Relaxed structures from a DFT study of O on C's site at the intrinsic stacking fault on (111) in C (Fd-3m)

They can include metastable forms, forms that only their symmetry keeps from distorting, and reference structures, such as a clean host or a free molecule. Many lattices were held, and may come from another functional. Learned potentials proposed many of the starting structures, and made any amorphous part.

A periodic cell with the fault and a point defect at one site (263 C and 1 O atoms, net moment 2 μB), relaxed in r2SCAN:
264
Lattice="7.5537 -4.3611 0 0 8.7223 0 0 0 22.6721" pbc="T T T"
C 3.777 -2.175 1.514
C 6.296 -2.176 1.515
C 0.001 0.005 1.514
C 2.518 0.005 1.514
C 5.036 0.005 1.514
C 1.26 2.186 1.515
C 3.777 2.186 1.515
C 6.296 2.186 1.514
C 0.001 4.367 1.515
C 2.519 4.366 1.515
C 5.037 4.366 1.514
C 1.26 6.547 1.515
C 5.037 -2.901 2.028
C 1.26 -0.72 2.029
C 3.776 -0.721 2.027
C 6.295 -0.721 2.028
C 0.001 1.46 2.029
C 2.518 1.46 2.029
C 5.036 1.46 2.028
C 1.26 3.641 2.029
C 3.778 3.64 2.028
C 6.297 3.641 2.028
C 0.001 5.821 2.029
C 2.518 5.821 2.029
C 5.036 -2.898 3.569
C 1.26 -0.717 3.571
C 3.776 -0.717 3.568
C 6.295 -0.717 3.569
C 0.001 1.463 3.57
C 2.518 1.463 3.57
C 5.037 1.463 3.569
C 1.26 3.645 3.57
C 3.778 3.644 3.569
C 6.297 3.644 3.568
C 0.001 5.825 3.571
C 2.518 5.825 3.571
C 6.297 -3.625 4.083
C 2.517 -1.442 4.086
C 5.033 -1.442 4.08
C 1.26 0.737 4.086
C 3.776 0.736 4.083
C 6.295 0.737 4.083
C 0.001 2.918 4.083
C 2.518 2.918 4.083
C 5.04 2.919 4.08
C 1.259 5.1 4.086
C 3.777 5.098 4.083
C 0.002 7.28 4.086
C 6.296 -3.62 5.625
C 2.517 -1.438 5.63
C 5.031 -1.438 5.617
C 1.259 0.741 5.631
C 3.777 0.741 5.625
C 6.296 0.74 5.625
C 0 2.922 5.623
C 2.519 2.922 5.623
C 5.042 2.923 5.617
C 1.259 5.104 5.63
C 3.777 5.101 5.625
C 0.002 7.284 5.63
C 3.774 -2.166 6.138
C 6.286 -2.161 6.126
C 0.003 0.015 6.148
C 2.516 0.015 6.149
C 5.034 0.014 6.136
C 1.259 2.195 6.142
C 3.787 2.2 6.126
C 6.299 2.195 6.138
C 0.001 4.375 6.139
C 2.518 4.375 6.139
C 5.039 4.376 6.137
C 1.259 6.562 6.15
C 7.552 -4.339 7.7
C 3.772 -2.166 7.679
C 6.28 -2.156 7.653
C 2.52 0.022 7.7
C 5.035 0.017 7.678
C 1.259 2.198 7.686
C 3.793 2.205 7.653
C 6.3 2.195 7.68
C 0 4.375 7.679
C 2.518 4.375 7.679
C 5.038 4.378 7.678
C 1.26 6.562 7.701
C 5.028 -2.891 8.189
C 7.534 -2.877 8.186
C 1.259 -0.689 8.239
C 3.775 -0.714 8.199
C 6.289 -0.707 8.189
C 2.539 1.484 8.186
C 5.044 1.47 8.189
C 1.259 3.646 8.194
C 6.298 3.647 8.199
C 3.783 3.654 8.189
C 0.002 5.826 8.199
C 2.517 5.826 8.2
C 7.336 -2.769 9.643
C 2.737 1.592 9.644
C 3.771 -0.717 9.738
C 6.281 -0.696 9.735
C 7.552 1.441 9.741
C 5.065 1.465 9.735
C 1.259 3.632 9.73
C 6.302 3.644 9.738
C 3.792 3.665 9.735
C 2.52 5.802 9.741
C 5.008 5.826 9.735
C 1.259 7.915 9.807
C 6.271 -3.615 10.242
C 7.537 -1.439 10.243
C 3.801 0.746 10.242
C 2.536 2.922 10.243
C 5.028 -1.443 10.254
C 6.299 0.735 10.254
C 5.044 2.918 10.255
C 7.545 2.875 10.272
C 1.259 5.078 10.255
C 3.774 5.096 10.254
C 2.528 7.236 10.272
O 1.259 0.455 10.473
C 5.035 -1.464 11.819
C 3.779 0.718 11.811
C 6.295 0.713 11.82
C 0.003 2.887 11.808
C 2.516 2.887 11.808
C 5.038 2.898 11.819
C 7.547 2.878 11.836
C 1.259 5.071 11.82
C 3.778 5.074 11.82
C 6.294 5.079 11.811
C 2.526 7.24 11.836
C 1.259 0.636 11.88
C 7.552 -2.934 12.329
C 3.78 -0.74 12.342
C 6.296 -0.744 12.339
C 2.52 1.427 12.329
C 5.036 1.441 12.341
C 7.55 1.431 12.349
C 1.259 3.615 12.333
C 3.777 3.617 12.34
C 6.293 3.621 12.342
C 2.522 5.792 12.349
C 5.037 5.802 12.341
C 1.259 7.941 12.39
C 3.778 -0.741 13.908
C 6.296 -0.743 13.904
C 0.001 1.435 13.902
C 2.519 1.435 13.903
C 5.037 1.44 13.905
C 7.553 1.434 13.911
C 1.26 3.616 13.901
C 3.777 3.618 13.904
C 6.295 3.621 13.907
C 2.52 5.795 13.911
C 5.036 5.801 13.905
C 1.26 7.964 13.93
C 5.037 -1.468 14.424
C 1.26 0.708 14.427
C 3.778 0.712 14.423
C 6.294 0.711 14.425
C 0.001 2.891 14.42
C 2.518 2.891 14.42
C 5.036 2.893 14.424
C 7.551 2.887 14.435
C 1.26 5.07 14.425
C 3.779 5.072 14.425
C 6.295 5.074 14.423
C 2.522 7.249 14.435
C 5.037 -1.466 15.965
C 1.26 0.714 15.966
C 3.777 0.715 15.964
C 6.295 0.714 15.965
C 0.001 2.894 15.963
C 2.518 2.894 15.963
C 5.036 2.895 15.965
C 7.552 2.893 15.97
C 1.26 5.074 15.965
C 3.778 5.075 15.965
C 6.296 5.076 15.964
C 2.521 7.254 15.97
C 6.296 -2.192 16.478
C 2.519 -0.012 16.48
C 5.036 -0.012 16.479
C 1.26 2.169 16.478
C 3.777 2.169 16.478
C 6.294 2.168 16.481
C 0 4.348 16.478
C 2.519 4.348 16.478
C 5.037 4.349 16.479
C 1.26 6.528 16.481
C 3.779 6.529 16.481
C 0 8.71 16.48
C 6.296 -2.189 18.02
C 2.519 -0.009 18.021
C 5.036 -0.009 18.021
C 1.26 2.172 18.02
C 3.777 2.172 18.02
C 6.295 2.171 18.022
C 0.001 4.352 18.02
C 2.519 4.352 18.02
C 5.037 4.352 18.021
C 1.26 6.532 18.022
C 3.778 6.532 18.022
C 0.001 8.714 18.021
C 3.778 -0.735 18.535
C 6.295 -0.735 18.534
C 0.001 1.446 18.534
C 2.519 1.446 18.534
C 5.036 1.446 18.535
C 1.26 3.626 18.534
C 3.778 3.626 18.534
C 6.295 3.626 18.535
C 0 5.806 18.535
C 2.519 5.806 18.535
C 5.037 5.807 18.535
C 1.26 7.987 18.535
C 3.778 -0.731 20.076
C 6.295 -0.731 20.076
C 0.001 1.449 20.076
C 2.519 1.449 20.076
C 5.036 1.449 20.076
C 1.26 3.63 20.076
C 3.778 3.63 20.076
C 6.295 3.63 20.076
C 0.001 5.81 20.076
C 2.519 5.81 20.076
C 5.037 5.81 20.076
C 1.26 7.991 20.076
C 5.037 -1.457 20.59
C 1.26 0.724 20.59
C 3.777 0.724 20.59
C 6.295 0.723 20.59
C 0.001 2.904 20.59
C 2.519 2.904 20.59
C 5.037 2.904 20.59
C 1.26 5.085 20.59
C 3.778 5.084 20.59
C 6.296 5.085 20.59
C 0.001 7.265 20.59
C 2.519 7.265 20.59
C 6.296 -3.634 22.131
C 2.519 -1.453 22.131
C 5.036 -1.453 22.131
C 1.26 0.727 22.131
C 3.777 0.727 22.132
C 6.295 0.727 22.131
C 0.001 2.908 22.131
C 2.519 2.908 22.131
C 5.037 2.908 22.131
C 1.26 5.088 22.131
C 3.778 5.088 22.131
C 0.001 7.269 22.131
C 3.778 -2.179 22.645
C 6.296 -2.179 22.645
C 0.001 0.002 22.645
C 2.518 0.002 22.645
C 5.036 0.001 22.645
C 1.26 2.182 22.645
C 3.777 2.182 22.645
C 6.296 2.182 22.645
C 0.001 4.363 22.645
C 2.519 4.363 22.645
C 5.037 4.363 22.645
C 1.26 6.543 22.645

A periodic cell with the fault and a point defect at one site (263 C and 1 O atoms), relaxed in r2SCAN:
264
Lattice="7.5537 -4.3611 0 0 8.7223 0 0 0 22.6721" pbc="T T T"
C 3.778 -2.181 1.512
C 6.296 -2.181 1.512
C 0.001 0 1.512
C 2.519 0 1.511
C 5.037 0 1.512
C 1.26 2.18 1.512
C 3.778 2.18 1.512
C 6.296 2.18 1.512
C 0.001 4.361 1.512
C 2.519 4.361 1.512
C 5.037 4.361 1.512
C 1.26 6.541 1.512
C 5.037 -2.908 2.025
C 1.26 -0.727 2.025
C 3.777 -0.727 2.024
C 6.296 -0.727 2.025
C 0.001 1.453 2.026
C 2.519 1.454 2.025
C 5.037 1.454 2.025
C 1.26 3.634 2.025
C 3.778 3.634 2.025
C 6.296 3.634 2.025
C 0.001 5.815 2.025
C 2.519 5.814 2.025
C 5.037 -2.908 3.565
C 1.26 -0.727 3.565
C 3.777 -0.727 3.562
C 6.296 -0.727 3.565
C 0.001 1.453 3.566
C 2.519 1.453 3.565
C 5.038 1.454 3.564
C 1.26 3.633 3.565
C 3.778 3.633 3.566
C 6.297 3.634 3.565
C 0.002 5.814 3.566
C 2.519 5.813 3.564
C 6.296 -3.635 4.079
C 2.519 -1.455 4.076
C 5.035 -1.453 4.075
C 1.26 0.726 4.08
C 3.779 0.727 4.076
C 6.297 0.727 4.079
C 0.002 2.907 4.079
C 2.519 2.906 4.079
C 5.039 2.907 4.078
C 1.261 5.086 4.078
C 3.778 5.087 4.079
C 0.002 7.269 4.079
C 6.295 -3.634 5.62
C 5.034 -1.452 5.612
C 1.261 0.726 5.622
C 3.781 0.727 5.615
C 6.298 0.727 5.62
C 0 2.907 5.62
C 2.519 2.906 5.62
C 5.04 2.908 5.617
C 1.261 5.085 5.617
C 3.779 5.086 5.62
C 0.002 7.269 5.62
C 2.52 7.266 5.615
C 6.287 -2.176 6.123
C 0.003 0.001 6.138
C 2.523 -0.003 6.127
C 5.038 0.001 6.13
C 1.259 2.178 6.138
C 3.783 2.181 6.127
C 6.299 2.181 6.134
C 0.002 4.36 6.134
C 2.52 4.358 6.134
C 5.038 4.36 6.134
C 1.262 6.537 6.127
C 3.777 6.54 6.13
C 6.281 -2.172 7.653
C 0.002 0.003 7.684
C 2.531 -0.007 7.662
C 5.041 0.002 7.672
C 1.258 2.178 7.684
C 3.789 2.182 7.663
C 6.301 2.182 7.676
C 0.003 4.361 7.677
C 2.52 4.356 7.676
C 5.038 4.36 7.677
C 1.264 6.532 7.663
C 3.778 6.537 7.672
C 7.529 -2.893 8.194
C 3.787 -0.733 8.186
C 6.294 -0.72 8.188
C 2.539 1.449 8.169
C 5.045 1.456 8.188
C 1.261 3.63 8.194
C 3.779 3.629 8.189
C 6.3 3.636 8.194
C 0.006 5.816 8.19
C 2.521 5.806 8.188
C 5.03 5.813 8.188
C 1.274 7.98 8.169
C 7.342 -2.785 9.661
C 3.796 -0.738 9.73
C 6.287 -0.699 9.735
C 2.613 1.427 9.681
C 5.058 1.462 9.733
C 1.252 3.62 9.733
C 3.775 3.619 9.733
C 6.304 3.648 9.732
C 0.013 5.824 9.733
C 2.523 5.792 9.733
C 5.008 5.808 9.735
C 1.329 7.927 9.681
O 1.477 0.601 10.119
C 6.28 -3.617 10.248
C 7.532 -1.449 10.248
C 3.817 0.72 10.247
C 2.544 7.238 10.247
C 5.037 -1.454 10.254
C 6.301 0.747 10.253
C 2.504 2.871 10.255
C 5.044 2.91 10.253
C 1.261 5.08 10.253
C 3.763 5.073 10.253
C 0.025 7.299 10.255
C 6.293 -3.626 11.82
C 2.517 -1.453 11.821
C 5.034 -1.453 11.821
C 7.546 -1.456 11.82
C 3.776 0.727 11.821
C 6.296 0.733 11.819
C 2.51 2.893 11.821
C 5.036 2.909 11.819
C 1.258 5.087 11.819
C 3.772 5.084 11.819
C 0.009 7.283 11.821
C 1.252 0.731 12.047
C 5.034 -2.907 12.343
C 3.777 -0.726 12.341
C 6.294 -0.725 12.343
C 5.035 1.456 12.344
C 1.253 3.631 12.338
C 3.773 3.63 12.341
C 6.295 3.641 12.338
C 0.001 5.821 12.341
C 2.516 5.815 12.344
C 1.26 -0.719 12.365
C 2.512 1.449 12.365
C 0.001 1.453 12.35
C 7.541 -2.9 13.934
C 3.775 -0.726 13.911
C 6.292 -0.724 13.91
C 2.53 1.459 13.938
C 5.037 1.455 13.91
C 1.257 3.632 13.909
C 3.777 3.634 13.908
C 6.296 3.638 13.909
C 0 5.815 13.908
C 2.518 5.813 13.91
C 5.032 5.816 13.91
C 1.261 7.982 13.938
C 5.034 -1.452 14.427
C 7.55 -1.45 14.434
C 1.259 0.727 14.448
C 3.782 0.728 14.436
C 6.295 0.728 14.427
C 2.52 2.91 14.434
C 5.037 2.909 14.426
C 7.553 2.905 14.435
C 1.258 5.087 14.426
C 3.776 5.088 14.427
C 6.29 5.09 14.434
C 2.52 7.264 14.436
C 2.521 -1.456 15.974
C 5.035 -1.453 15.969
C 7.553 -1.45 15.973
C 1.259 0.727 15.978
C 3.78 0.726 15.974
C 6.295 0.728 15.969
C 2.518 2.911 15.973
C 5.036 2.908 15.968
C 7.551 2.906 15.973
C 1.259 5.088 15.969
C 3.776 5.088 15.969
C 6.292 5.088 15.973
C 3.778 -2.181 16.485
C 6.294 -2.18 16.484
C 2.52 -0.001 16.487
C 5.037 0 16.485
C 1.259 2.183 16.486
C 3.778 2.181 16.484
C 6.294 2.18 16.484
C 0 4.363 16.484
C 2.518 4.363 16.484
C 5.035 4.361 16.484
C 7.552 4.361 16.487
C 1.259 6.541 16.484
C 7.553 -4.361 18.025
C 3.778 -2.181 18.025
C 6.295 -2.18 18.024
C 2.519 0 18.026
C 5.037 0 18.025
C 1.259 2.182 18.025
C 3.777 2.181 18.024
C 6.294 2.18 18.025
C 0 4.362 18.025
C 2.518 4.362 18.025
C 5.035 4.361 18.025
C 1.259 6.541 18.024
C 5.036 -2.908 18.538
C 1.259 -0.727 18.538
C 3.778 -0.727 18.538
C 6.295 -0.727 18.538
C 0 1.454 18.538
C 2.518 1.454 18.538
C 5.036 1.454 18.538
C 1.259 3.635 18.538
C 3.777 3.635 18.538
C 6.294 3.634 18.538
C 0 5.815 18.538
C 2.518 5.815 18.538
C 5.036 -2.907 20.078
C 1.259 -0.727 20.078
C 3.778 -0.727 20.078
C 6.295 -0.727 20.078
C 0 1.454 20.078
C 2.518 1.454 20.078
C 5.036 1.454 20.078
C 1.259 3.635 20.078
C 3.777 3.634 20.078
C 6.295 3.634 20.078
C 0 5.815 20.078
C 2.518 5.815 20.078
C 6.295 -3.634 20.591
C 2.518 -1.454 20.591
C 5.037 -1.454 20.591
C 1.259 0.727 20.591
C 3.777 0.727 20.591
C 6.295 0.727 20.591
C 0.001 2.908 20.591
C 2.518 2.908 20.591
C 5.036 2.907 20.591
C 1.259 5.088 20.591
C 3.777 5.088 20.591
C 0 7.269 20.591
C 6.296 -3.634 22.131
C 2.519 -1.454 22.131
C 5.037 -1.454 22.131
C 1.26 0.727 22.131
C 3.778 0.727 22.131
C 6.296 0.727 22.131
C 0.001 2.907 22.131
C 2.519 2.907 22.131
C 5.036 2.907 22.131
C 1.26 5.088 22.131
C 3.778 5.088 22.131
C 0.001 7.269 22.131
C 3.778 -2.181 22.644
C 6.296 -2.181 22.644
C 0.001 0 22.644
C 2.518 0 22.644
C 5.037 0 22.644
C 1.26 2.18 22.644
C 3.778 2.18 22.644
C 6.296 2.181 22.644
C 0.001 4.361 22.644
C 2.519 4.361 22.644
C 5.037 4.361 22.644
C 1.26 6.542 22.644

A periodic cell with the fault and a point defect at one site (263 C and 1 O atoms), relaxed in r2SCAN:
264
Lattice="7.5537 -4.3611 0 0 8.7223 0 0 0 22.6721" pbc="T T T"
C 3.781 -2.179 1.514
C 6.299 -2.179 1.514
C 0.004 0.002 1.513
C 2.522 0.002 1.514
C 5.04 0.002 1.514
C 1.263 2.183 1.514
C 3.781 2.183 1.514
C 6.299 2.183 1.513
C 0.004 4.363 1.514
C 2.522 4.363 1.514
C 5.04 4.363 1.513
C 1.263 6.544 1.514
C 5.04 -2.905 2.028
C 1.263 -0.724 2.028
C 3.781 -0.725 2.028
C 6.299 -0.725 2.028
C 0.005 1.456 2.028
C 2.522 1.456 2.028
C 5.04 1.456 2.027
C 1.263 3.637 2.028
C 3.781 3.637 2.027
C 6.3 3.637 2.026
C 0.004 5.817 2.028
C 2.522 5.817 2.028
C 5.041 -2.905 3.569
C 1.264 -0.724 3.57
C 3.782 -0.725 3.569
C 6.3 -0.725 3.57
C 0.005 1.456 3.57
C 2.523 1.456 3.569
C 5.042 1.456 3.568
C 1.264 3.637 3.569
C 3.783 3.638 3.568
C 6.302 3.638 3.567
C 0.005 5.818 3.57
C 2.523 5.818 3.57
C 6.301 -3.631 4.083
C 2.523 -1.45 4.084
C 5.041 -1.451 4.084
C 1.264 0.729 4.084
C 3.783 0.729 4.082
C 6.301 0.729 4.083
C 0.006 2.909 4.084
C 2.523 2.911 4.082
C 5.045 2.912 4.078
C 1.264 5.091 4.084
C 3.782 5.092 4.083
C 0.006 7.272 4.083
C 6.302 -3.631 5.626
C 2.523 -1.451 5.627
C 5.042 -1.451 5.626
C 1.264 0.729 5.628
C 3.786 0.73 5.623
C 6.302 0.729 5.625
C 0.006 2.909 5.628
C 2.526 2.912 5.623
C 5.049 2.914 5.616
C 1.265 5.091 5.626
C 3.783 5.092 5.625
C 0.007 7.272 5.626
C 3.781 -2.176 6.14
C 6.301 -2.179 6.143
C 0.005 0.002 6.143
C 2.523 0.004 6.14
C 5.043 0.002 6.139
C 1.266 2.181 6.14
C 3.796 2.191 6.121
C 6.304 2.183 6.137
C 0.007 4.362 6.14
C 2.524 4.366 6.139
C 5.043 4.367 6.137
C 1.264 6.546 6.143
C 3.779 -2.175 7.682
C 6.302 -2.182 7.686
C 0.004 0.002 7.688
C 2.524 0.008 7.695
C 5.044 0.001 7.681
C 1.27 2.18 7.695
C 3.801 2.194 7.654
C 6.304 2.182 7.679
C 0.006 4.359 7.682
C 2.523 4.367 7.681
C 5.042 4.367 7.679
C 1.262 6.548 7.686
C 2.558 1.475 8.097
C 5.036 -2.902 8.197
C 1.257 -0.72 8.213
C 3.781 -0.721 8.198
C 6.301 -0.73 8.198
C 0.005 1.447 8.213
C 5.051 1.454 8.19
C 1.268 3.633 8.198
C 3.785 3.646 8.19
C 6.296 3.635 8.197
C 0.005 5.811 8.197
C 2.519 5.821 8.198
C 3.77 -0.717 9.736
C 6.298 -0.737 9.74
C 5.069 1.45 9.735
C 7.548 1.43 9.738
O 2.706 1.558 9.657
C 1.265 3.623 9.737
C 6.286 3.629 9.738
C 3.79 3.664 9.735
C 2.511 5.822 9.74
C 5.013 5.821 9.738
C 7.525 -2.935 9.759
C 1.221 7.984 9.759
C 5.033 -1.455 10.258
C 2.502 -1.445 10.262
C 3.886 0.699 10.27
C 6.311 0.711 10.255
C 0 2.888 10.262
C 5.039 2.909 10.256
C 7.537 2.867 10.256
C 2.548 3.019 10.272
C 1.256 5.086 10.258
C 3.772 5.11 10.255
C 6.252 5.093 10.256
C 0.996 0.575 10.371
C 5.031 -1.457 11.821
C 7.549 -1.461 11.822
C 1.208 0.697 11.808
C 3.778 0.726 11.807
C 6.295 0.72 11.821
C 2.518 2.91 11.807
C 5.035 2.907 11.82
C 7.546 2.892 11.821
C 1.254 5.085 11.822
C 3.772 5.091 11.821
C 6.278 5.089 11.821
C 2.509 7.268 11.822
C 3.77 -0.73 12.338
C 6.29 -0.73 12.343
C 2.509 1.449 12.318
C 7.548 1.447 12.346
C 5.035 1.453 12.341
C 1.253 3.63 12.339
C 3.776 3.634 12.341
C 6.29 3.632 12.342
C 2.513 5.813 12.343
C 5.027 5.813 12.346
C 7.537 -2.911 12.357
C 1.248 7.982 12.357
C 7.545 -2.908 13.91
C 3.772 -0.727 13.904
C 6.291 -0.729 13.906
C 7.549 1.449 13.908
C 2.517 1.453 13.895
C 5.033 1.452 13.904
C 1.256 3.63 13.904
C 3.774 3.633 13.905
C 6.291 3.632 13.906
C 2.514 5.813 13.906
C 5.03 5.814 13.908
C 1.254 7.988 13.91
C 5.031 -1.455 14.424
C 7.55 -1.456 14.426
C 1.255 0.724 14.42
C 3.773 0.726 14.42
C 6.291 0.724 14.424
C 2.515 2.905 14.42
C 5.033 2.906 14.423
C 7.549 2.904 14.427
C 1.256 5.085 14.424
C 3.773 5.087 14.425
C 6.289 5.086 14.427
C 2.514 7.266 14.425
C 5.033 -1.455 15.964
C 7.551 -1.454 15.965
C 1.257 0.726 15.961
C 3.774 0.726 15.962
C 6.292 0.725 15.964
C 2.516 2.905 15.962
C 5.033 2.906 15.964
C 7.55 2.905 15.965
C 1.257 5.086 15.964
C 3.774 5.086 15.964
C 6.291 5.086 15.965
C 2.516 7.267 15.964
C 6.292 -2.182 16.478
C 2.516 -0.001 16.477
C 5.033 -0.001 16.477
C 7.551 -0.001 16.479
C 1.257 2.179 16.477
C 3.774 2.179 16.477
C 6.292 2.179 16.479
C 2.516 4.359 16.477
C 5.033 4.36 16.479
C 7.551 4.36 16.477
C 1.257 6.54 16.478
C 3.775 6.54 16.479
C 6.294 -2.181 18.019
C 2.517 0 18.019
C 5.034 -0.001 18.019
C 7.553 -0.001 18.02
C 1.258 2.18 18.019
C 3.776 2.18 18.019
C 6.293 2.18 18.02
C 2.517 4.36 18.019
C 5.034 4.36 18.02
C 1.258 6.541 18.019
C 3.776 6.541 18.02
C -0.001 8.722 18.019
C 1.259 -0.727 18.533
C 3.776 -0.727 18.533
C 6.294 -0.727 18.533
C 0 1.453 18.533
C 2.517 1.453 18.533
C 5.035 1.453 18.533
C 1.258 3.634 18.533
C 3.776 3.634 18.533
C 6.294 3.634 18.533
C -0.001 5.814 18.533
C 2.517 5.814 18.533
C 5.035 5.814 18.534
C 5.037 -2.907 20.075
C 1.26 -0.727 20.075
C 3.778 -0.727 20.075
C 6.295 -0.727 20.075
C 0.001 1.454 20.075
C 2.519 1.454 20.075
C 5.036 1.454 20.075
C 1.26 3.635 20.075
C 3.777 3.634 20.075
C 6.296 3.635 20.075
C 0.001 5.815 20.075
C 2.519 5.815 20.075
C 6.296 -3.634 20.589
C 2.519 -1.453 20.589
C 5.037 -1.453 20.589
C 1.26 0.727 20.589
C 3.778 0.727 20.589
C 6.296 0.727 20.589
C 0.001 2.908 20.589
C 2.519 2.908 20.589
C 5.037 2.908 20.589
C 1.26 5.088 20.589
C 3.778 5.088 20.589
C 0.001 7.269 20.589
C 6.297 -3.633 22.13
C 2.52 -1.452 22.13
C 5.038 -1.453 22.13
C 1.261 0.728 22.13
C 3.779 0.728 22.13
C 6.297 0.728 22.13
C 0.002 2.909 22.13
C 2.52 2.909 22.13
C 5.038 2.909 22.13
C 1.261 5.089 22.13
C 3.779 5.089 22.13
C 0.003 7.27 22.13
C 3.78 -2.179 22.644
C 6.298 -2.179 22.644
C 0.003 0.002 22.644
C 2.521 0.001 22.644
C 5.039 0.001 22.644
C 1.262 2.182 22.644
C 3.78 2.182 22.644
C 6.298 2.182 22.644
C 0.003 4.363 22.644
C 2.52 4.363 22.644
C 5.039 4.363 22.644
C 1.262 6.543 22.644
